Simulation summary

## KNb₄O₅F (P4/mmm), r²SCAN geometry
PBEsol + Boltzmann transport with a constant mean free path results
remark: the same calculation in r2SCAN missed its lab check; a component's sign depends on the scattering that is assumed; so anisotropic that a polycrystal's value can lie far from the mean
weak-field ordinary Hall coefficient at 295 K with the magnetic field along the a axis: -3.88 ×10⁻¹⁰ m³/C
ordinary weak-field Hall coefficient at 295 K with the field along the c axis (negative for electron-like carriers): -2.07 ×10⁻¹⁰ m³/C
orientationally averaged weak-field ordinary Hall coefficient at 295 K: -3.28 ×10⁻¹⁰ m³/C

## Si, point defect Se_Si, lowest-energy structure taken separately for each charge
r²SCAN results
relaxation volume in charge state 0: 4.2 Å3
slope of the defect formation energy versus biaxial strain in the (001) plane (tensile positive) for charge state 0: -32 meV/%
formation energy change per unit tensile strain under [110] uniaxial stress, defect charge 0: -15 meV/%

## layered hexagonal (held flat) Al0.67Sc0.33N with In on 16.7% of the cation sites, stress-free, one quasi-random Al24Sc16In8N48 cell
r2SCAN+rVV10 results
effective coordination number of Al: 4.3
average first-shell bond length of Al: 1.979 Å
effective coordination number of Sc: 4.8
average first-shell bond length of Sc: 2.128 Å
effective coordination number of In: 4.8
average first-shell bond length of In: 2.185 Å

## gas-phase dissociation Si(iBu)F2⁻ → SiF2 + iBu⁻
ωB97M-V//ωB97X-D3(BJ) results
remark: not checked against measurements
dissociation energy (T = 0 K): 3.22 eV

## cubic BAs (F4̄3m), point defect Be_B, in the q = -1 charge state
GGA-PBEsol results
Be–As distance to the 4 nearest As neighbors: 2.12 Å
force constant k of the Be–As stretch (4 nearest As atoms): 8.5 eV/Å²

## amorphous mixed oxide of indium, gallium and zinc in the atomic proportions 5:1:3, O atom (bonded to 1 In, 1 Ga and 2 Zn; 3.09 Å from the defect) at an O vacancy (charge 0; the missing O was bonded to 1 Ga and 2 Zn; nearest metals Ga at 1.6 Å, Zn at 1.7 Å, Zn at 1.7 Å, Zn at 3.0 Å and Zn at 3.2 Å)
HSE06 on r2SCAN geometries results
remark: such values missed their lab check; a learned potential made the glass
nuclear quadrupole coupling constant C_Q of ¹⁷O: 2.82 MHz

## an isolated pair of neutral Mn and Cd atoms, lowest electronic state found, classical scattering by the repulsive part of the potential, Cd striking Mn at rest, by laboratory energy
scalar-relativistic r2SCAN results
remark: not checked against measurements
−(1/N)(dE/dx)_n at E = 305 eV: 583 eV Å²
−(1/N)(dE/dx)_n at E = 914 eV: 1050 eV Å²
−(1/N)(dE/dx)_n at E = 3046 eV: 1890 eV Å²
−(1/N)(dE/dx)_n at E = 9139 eV: 3030 eV Å²

## HfZrO₄ (hafnium zirconium oxide) (Pc), point defect V_Hf, polar orthorhombic phase, alternating Hf/Zr (001) layers, charge state -2
r²SCAN results
remark: such values missed their lab check
ΔE_B(O 1s) relative to the perfect crystal (initial state, mean of 2 atoms 3.6 Å from the defect centre): -0.36 eV

## CoSi (cobalt silicide) (P2₁3), free-standing (100) slab, 1.1 nm thick,, from projections on atom-centered spheres, film 20 atomic layers thick, both surfaces ending in Co/Si and cut 0.87 Å above the next Co/Si layer, ordered adsorption of 5.2 H atoms per nm² on the upper one, current flow at 300 K along the in-plane <100> direction that conducts better
r²SCAN results
remark: magnetic here, unlike the bulk, perhaps spuriously; functionals differ widely on its moments
ballistic conductance fraction on the H adatoms: 0.2 %
layer-resolved ballistic conductance fraction (layer 1 from the top, Co plane): 5.3 %
layer-resolved ballistic conductance fraction (layer 2 from the top, Si plane): 0.7 %
layer-resolved ballistic conductance fraction (layer 3 from the top, Si plane): 1.5 %
layer-resolved ballistic conductance fraction (layer 4 from the top, Co plane): 8.9 %
layer-resolved ballistic conductance fraction (layer 5 from the top, Co plane): 6.2 %

## amorphous InGaZnO4 of low density (4.75 g/cm³), O atom (bonded to 2 In and 2 Zn; 3.89 Å from the defect) at interstitial H (charge +1; as a hydroxyl; nearest metals Ga at 2.4 Å, In at 2.7 Å, Zn at 2.9 Å, In at 2.9 Å and Zn at 3.2 Å)
HSE06 on r2SCAN geometries results
remark: such values missed their lab check; a learned potential made the glass
nuclear quadrupole coupling constant C_Q of ¹⁷O: 2.25 MHz

## (100) boundary between ferroelectric domains with polarizations 180° apart in tetragonal BaTiO₃, -1.5% in-plane biaxial strain, polar axis out of plane
LDA on r2SCAN+rVV10 geometries results
remark: not checked against measurements; may not be converged with the cell's length
domain-wall migration barrier per unit area: 91.4 mJ/m²

## amorphous mixed oxide of indium, gallium and zinc in the atomic proportions 3:2:1, Zn atom (bonded to 5 O at 1.93 to 2.12 Å), defect-free, melt-quenched sample 2
LAK on r2SCAN geometries results
remark: such values missed their lab check; a learned potential made the glass
nuclear quadrupole coupling constant C_Q of ⁶⁷Zn: 25.2 MHz